{"formula": "Fe6Co", "case": "slab model of the (11-20) surface, about 10 Å thick ({321} on the underlying cubic axes), with Mn for the outermost Fe", "xc": "LDA", "density of states within about 0.2 eV of the Fermi energy [states/eV per atom]": 1.196, "spin polarization around the Fermi energy [%]": 8.70, "largest atomic spin magnetic moment [μ_B]": 3.109}
{"formula": "MgGaAs", "sg": "C2", "case": "(100) surface, 11.1 Å film", "xc": "HSE06", "γ_surf [J/m2]": 0.49}
{"formula": "rhombohedral La6Ir2CoAu", "sg": "R3, #146", "case": "Pd substituting for Au (PdAu), 1 in 4", "xc": "AM05", "density of states within about 0.4 eV of the Fermi energy [states/eV per atom]": 0.773}
{"formula": "BaSr2Fe2O6", "sg": "I4/mmm", "case": "(101) surface, 3.8 Å film", "xc": "PBEsol", "remark": "not the ground state", "ionization energy [eV]": 3.89}
{"formula": "cubic RaPo", "sg": "Fm-3m, #225", "case": "(001) surface, 14.6 Å film", "xc": "TASK", "conduction band minimum below the vacuum level [eV]": 0.99}
{"formula": "HfSn3Se8", "sg": "P-1", "case": "P substituting for Se (site 1 of 4), 1 in 16", "xc": "rVV10", "a [Å]": 3.913, "b-axis length [Å]": 6.866, "c lattice constant [Å]": 12.41, "average distance from the impurity site to the 3 nearest atoms [Å]": 2.660, "relative change in volume per atom [%]": -1.225}
{"formula": "monoclinic AuAg3", "sg": "C2/m, #12", "case": "neutral vacant Ag site (VAg) (next to 8 Ag and 4 Au), 36-atom cell", "xc": "r2SCAN", "density of states within about 0.4 eV of the Fermi energy [states/eV per atom]": 0.259}
{"formula": "trigonal Sn3Si5", "sg": "P3m1, #156", "case": "neutral vacant Sn site (VSn) (next to 1 Si and 3 Sn), 32-atom cell", "xc": "r2SCAN", "average outward relaxation of the first-neighbor shell around the defect [Å]": -0.475, "largest host-atom relaxation distance [Å]": 0.576}
{"formula": "U2O2Te", "sg": "I4/mmm", "case": "(101) surface, 7.4 Å film", "xc": "PBEsol+SOC", "γ_surf [J/m2]": 1.11}
{"formula": "WAlO4", "sg": "Cmmm", "case": "(100) surface, 12.7 Å film", "xc": "HSE06", "density of states within about 0.2 eV of the Fermi energy [states/eV per atom]": 0.073}
{"formula": "monoclinic Rh3Pt7", "sg": "C2/m, #12", "case": "(100) surface, 20.6 Å film", "xc": "PBEsol", "vacuum work function [eV]": 5.03}
{"formula": "Ti2PtSi2", "sg": "P4/mbm", "case": "(100) surface, 6.2 Å film", "xc": "r²SCAN+SOC", "vacuum work function [eV]": 3.97}
{"formula": "trigonal HfTi4Te10", "sg": "P-3m1, #164", "xc": "optB88-vdW", "density of states within about 0.4 eV of the Fermi energy [states/eV per atom]": 0.504}
{"formula": "monoclinic Mn2Sn3O8", "sg": "C2/m, #12", "case": "(100) surface, 10.0 Å film", "xc": "PBEsol+DMFT", "max. long-lived d moment (PM state) [μ_B]": 4.871, "max. instantaneous d moment [μ_B]": 4.883}
{"formula": "monoclinic Ni7Sn8", "sg": "P2/m, #10", "case": "neutral native Sn interstitial (Sn_i), 30-atom cell", "xc": "LDA", "density of states within about 0.4 eV of the Fermi energy [states/eV per atom]": 0.386}
{"formula": "orthorhombic ScHfAg", "sg": "Pnma, #62", "xc": "PBEsol", "bulk modulus [GPa]": 96}
{"formula": "orthorhombic MgScGa", "sg": "Pnma, #62", "case": "(001) surface, 8.3 Å film", "xc": "PBEsol", "calculated band gap Eg [eV]": 0.00}
{"formula": "6R-tantalum(IV) sulfide", "sg": "R3m, #160", "case": "Pb substituting for Ta (PbTa) (site 2 of 2), 1 in 8", "xc": "HSE06", "remark": "doubtful: it includes the strain energy of another functional's geometry", "substitution energy [eV]": 5.22}
{"formula": "rhombohedral CaPdCuZn", "sg": "R3m, #160", "case": "(11-20) surface, 6.4 Å film", "xc": "r²SCAN+D3(BJ)", "γ_surf [J/m2]": 1.33}
{"formula": "rhombohedral iridium", "sg": "R-3m, #166", "case": "(11-20) surface, 10.8 Å film", "xc": "HISS", "vacuum work function [eV]": 4.90, "measured": "Ir (fcc, Fm-3m): work function 5.27 eV (298 K)"}
{"formula": "orthorhombic Pt5Zn6", "sg": "Immm, #71", "xc": "HSE06", "density of states within about 0.4 eV of the Fermi energy [states/eV per atom]": 0.182}
{"formula": "orthorhombic Ba3SiS3O2", "sg": "Cmm2, #35", "xc": "HSE06", "mean nearest-neighbour (NN) separation for sulfur [Å]": 2.431}
{"formula": "B4 zinc(II) oxide", "case": "Nb substituting for Zn (NbZn), 1 in 18", "xc": "vdW-DF-cx+U+SOC", "remark": "doubtful: the moment doesn't fit the electron count, so bands are partly filled on this k-mesh", "cell spin magnetic moment [μ_B]": 1.885, "largest atomic spin magnetic moment [μ_B]": 1.307, "maximum magnitude of the site-projected orbital moment [μ_B]": 0.084}
{"formula": "tetragonal Hf2Rh2In", "sg": "P4/mbm, #127", "case": "(101) surface, 10.3 Å film", "xc": "HSE06", "calculated band gap Eg [eV]": 0.00}